When the (120) surface of CaCo4N4 in I4/m is calculated with r2SCAN, the E_vac − E_F is 3.8 eV. We ran r2SCAN on Ba3CS in I41/amd, tetragonal (remark: the magnetic order is undecided) and found that its magnetic moment per atom is 0.0 μB per atom. When InBi in P42/mnm is calculated with r2SCAN, the magnetic moment per atom is 0.0 μB per atom. We ran r2SCAN on Li4Ca2MgSi2N6 in C2/m, monoclinic and found that its E_f is -1.1 eV per atom. When Zr5Se4 in I4/m, tetragonal is calculated with r2SCAN, the atomic volume is 22 Å^3/atom. We ran r2SCAN on LiBC in P63/mmc, hexagonal and found that its volumetric mass density is 2.17 g/cm³, its decomposition energy (negative if stable) is -87 meV atom⁻¹ and its cohesive energy is 5.58 eV per atom. We ran r2SCAN on VCu3P2 in P21, monoclinic (remark: the magnetic order is undecided) and found that its magnetic moment per atom is 0.0 μB per atom. We ran r2SCAN+U on Zn2GaMoO5 in P63/mmc, hexagonal and found that its volumetric mass density is 6.03 g/cm³ and its decomposition energy (negative if stable) is 18 meV atom⁻¹. When ZnW2O5 in Pbca, orthorhombic is calculated with r2SCAN, the atomic volume is 11 Å^3/atom. When BaS3O9 in C2, monoclinic is calculated with HSE06, the magnetic moment per atom is 0.0 μB per atom. In experiments on V2O5 (Pmmn), the formation enthalpy is -2.3064 eV/atom (298 K). When V2O5 in C2/m, monoclinic is calculated with r2SCAN+rVV10, the E_f is -2.5 eV per atom. We ran r2SCAN on NiP2Se7 in C2 and found that its volumetric mass density is 4.01 g/cm³, its decomposition energy (negative if stable) is 71 meV atom⁻¹ and its cohesive energy is 3.01 eV per atom. Measurements on MnS (Fm-3m) find a density of 4 g/cm³ (green form) and a cohesive energy of 773.7 kJ/mol (298.15 K, atomisation enthalpy at 298 K). When MnS in P63/mmc, hexagonal is calculated with r2SCAN+rVV10, the volumetric mass density is 4.31 g/cm³, the decomposition energy (negative if stable) is -70 meV atom⁻¹ and the cohesive energy is 4.38 eV per atom. We ran r2SCAN+rVV10 on MgSb5 in P-3m1, trigonal and found that its E_f is -0.1 eV per atom. We ran r2SCAN on Rh4SbTe3 in P1, triclinic and found that its magnetic moment per atom is 0.0 μB per atom. We ran r2SCAN on BaW2O7 in P-1, triclinic and found that its magnetic moment per atom is 0.0 μB per atom.